Simulation summary

Compound, Symmetry, Theory, Remark, Result
ScCu2O4, C2/c, r2SCAN, -, slope of E_g versus pressure -4.3 meV/GPa; calculated V(dE_g/dV) 0.80 eV; calculated direct-gap volume deformation potential a_V 1.00 eV; volume scaling exponent of the magnetic moment 0.16; B 186 GPa
Ba2SrSc2O6, I4/mmm, r2SCAN, -, slope of E_g versus pressure 13.4 meV/GPa; calculated V(dE_g/dV) -1.41 eV; calculated direct-gap volume deformation potential a_V -1.41 eV; B 105 GPa
Nb2Co2InSb, I-42d, r2SCAN, -, slope of E_g versus pressure 3.2 meV/GPa; calculated V(dE_g/dV) -0.53 eV; calculated direct-gap volume deformation potential a_V -0.53 eV; B 167 GPa
Ba3Ge2P4, C2/c, r2SCAN+rVV10, -, slope of E_g versus pressure -38.1 meV/GPa; calculated V(dE_g/dV) 1.71 eV; calculated direct-gap volume deformation potential a_V 2.50 eV; B 45.0 GPa
AlCu2YSr2O7, Ima2, r2SCAN, -, slope of E_g versus pressure 1.1 meV/GPa; calculated V(dE_g/dV) -0.14 eV; calculated direct-gap volume deformation potential a_V -0.23 eV; volume scaling exponent of the magnetic moment 0.20; B 123 GPa
BiTeSe, C2/m, r2SCAN+rVV10, -, slope of E_g versus pressure -74.6 meV/GPa; calculated V(dE_g/dV) 2.24 eV; calculated direct-gap volume deformation potential a_V 2.71 eV; B 30.0 GPa
DyTlTe2, R-3m, r2SCAN+rVV10, 4f levels left out, slope of E_g versus pressure -151 meV/GPa; calculated V(dE_g/dV) 5.53 eV; calculated direct-gap volume deformation potential a_V 3.82 eV; B 36.6 GPa
SrYCuTe3, P21/m, r2SCAN+rVV10, -, slope of E_g versus pressure -28.6 meV/GPa; calculated V(dE_g/dV) 1.17 eV; calculated direct-gap volume deformation potential a_V 1.17 eV; B 40.9 GPa
LiCdPO4, Pna21, r2SCAN, -, slope of E_g versus pressure 48.7 meV/GPa; calculated V(dE_g/dV) -3.74 eV; calculated direct-gap volume deformation potential a_V -3.91 eV; B 76.8 GPa
AlAu2NiO6, C2/c, r2SCAN+U, -, slope of E_g versus pressure 27.3 meV/GPa; calculated V(dE_g/dV) -4.13 eV; calculated direct-gap volume deformation potential a_V -4.17 eV; volume scaling exponent of the magnetic moment 1.24; B 151 GPa
Sn2FeF11, Ibam, r2SCAN+U, -, slope of E_g versus pressure 47.3 meV/GPa; calculated V(dE_g/dV) -3.86 eV; calculated direct-gap volume deformation potential a_V -3.95 eV; volume scaling exponent of the magnetic moment 0.01; B 81.7 GPa
BiSbSe3, Pnma, r2SCAN+rVV10, -, slope of E_g versus pressure -32.4 meV/GPa; calculated V(dE_g/dV) 0.89 eV; B 27.4 GPa
As2Te2O9, Cc, r2SCAN, -, slope of E_g versus pressure 99.1 meV/GPa; calculated V(dE_g/dV) -4.85 eV; calculated direct-gap volume deformation potential a_V -3.97 eV; B 48.9 GPa
CoW3P6O24, R3, r2SCAN+U, -, slope of E_g versus pressure 7.3 meV/GPa; calculated V(dE_g/dV) -0.48 eV; calculated direct-gap volume deformation potential a_V -0.44 eV; volume scaling exponent of the magnetic moment 0.11; B 65.7 GPa
monoclinic potassium chromium trifluoride, -, r2SCAN+U, -, slope of E_g versus pressure -53.4 meV/GPa; calculated V(dE_g/dV) 2.93 eV; calculated direct-gap volume deformation potential a_V 2.88 eV; volume scaling exponent of the magnetic moment 0.04; B 54.7 GPa
YbO2H2Cl, Pnma, r2SCAN+rVV10, -, slope of E_g versus pressure 36.2 meV/GPa; calculated V(dE_g/dV) -2.19 eV; calculated direct-gap volume deformation potential a_V -2.28 eV; volume scaling exponent of the magnetic moment -0.02; B 60.4 GPa
SrLaON, P4/mmm, r2SCAN, -, slope of E_g versus pressure -38.0 meV/GPa; calculated V(dE_g/dV) 4.26 eV; calculated direct-gap volume deformation potential a_V 4.21 eV; B 112 GPa
CeNI, P4/nmm, r2SCAN+rVV10, -, slope of E_g versus pressure -4.7 meV/GPa; calculated V(dE_g/dV) 0.13 eV; calculated direct-gap volume deformation potential a_V 0.13 eV; B 27.8 GPa
W2ErLiO8, P2/c, r2SCAN, 4f levels left out, slope of E_g versus pressure -1.5 meV/GPa; calculated V(dE_g/dV) 0.13 eV; calculated direct-gap volume deformation potential a_V -0.28 eV; B 89.1 GPa
CuC10N2H8Cl4, P-1, r2SCAN+rVV10, -, slope of E_g versus pressure -4.5 meV/GPa; calculated V(dE_g/dV) 0.06 eV; calculated direct-gap volume deformation potential a_V 0.10 eV; B 12.5 GPa
C9H10N4O, P-1, r2SCAN+rVV10, -, slope of E_g versus pressure -59.1 meV/GPa; calculated V(dE_g/dV) 0.62 eV; calculated direct-gap volume deformation potential a_V 0.53 eV; B 10.5 GPa
Ba2ZnSi2O7, C2/c, r2SCAN, -, slope of E_g versus pressure 64.2 meV/GPa; calculated V(dE_g/dV) -5.36 eV; calculated direct-gap volume deformation potential a_V -4.26 eV; B 83.5 GPa
VBa2F8, C2/m, r2SCAN+U, -, slope of E_g versus pressure -7.8 meV/GPa; calculated V(dE_g/dV) 0.33 eV; calculated direct-gap volume deformation potential a_V 0.33 eV; volume scaling exponent of the magnetic moment 0.02; B 43.0 GPa
CaBaSiS4, P21/m, r2SCAN+rVV10, -, slope of E_g versus pressure -33.2 meV/GPa; calculated V(dE_g/dV) 1.36 eV; B 40.8 GPa
NbBiBa2O6, C2/m, r2SCAN, -, slope of E_g versus pressure -29.0 meV/GPa; calculated V(dE_g/dV) 3.87 eV; calculated direct-gap volume deformation potential a_V 3.85 eV; B 133 GPa
Cs2Cr(NO3)5, P3221, r2SCAN+U, -, slope of E_g versus pressure -39.2 meV/GPa; calculated V(dE_g/dV) 0.45 eV; calculated direct-gap volume deformation potential a_V 0.85 eV; volume scaling exponent of the magnetic moment 0.03; B 11.5 GPa
ZrCu2BaSe4, I222, r2SCAN+rVV10, -, slope of E_g versus pressure -139 meV/GPa; calculated V(dE_g/dV) 4.37 eV; calculated direct-gap volume deformation potential a_V 2.77 eV; B 31.4 GPa
ScKS2, R-3m, r2SCAN, -, slope of E_g versus pressure -32.2 meV/GPa; calculated V(dE_g/dV) 1.72 eV; calculated direct-gap volume deformation potential a_V -0.45 eV; B 53.6 GPa
K2W2O7, P21/c, r2SCAN, -, slope of E_g versus pressure -23.1 meV/GPa; calculated V(dE_g/dV) 1.20 eV; calculated direct-gap volume deformation potential a_V 1.44 eV; B 52.0 GPa
TaMnSr4O8, Cmmm, r2SCAN+U, -, slope of E_g versus pressure -14.5 meV/GPa; calculated V(dE_g/dV) 1.85 eV; calculated direct-gap volume deformation potential a_V 1.85 eV; volume scaling exponent of the magnetic moment 0.16; B 128 GPa
Sr3GeO5, I4/mcm, r2SCAN, -, slope of E_g versus pressure 39.3 meV/GPa; calculated V(dE_g/dV) -3.43 eV; calculated direct-gap volume deformation potential a_V -3.43 eV; B 87.2 GPa
GdPSeS3, P21/m, r2SCAN+rVV10, -, slope of E_g versus pressure -113 meV/GPa; calculated V(dE_g/dV) 2.57 eV; calculated direct-gap volume deformation potential a_V 0.91 eV; volume scaling exponent of the magnetic moment 0.01; B 22.7 GPa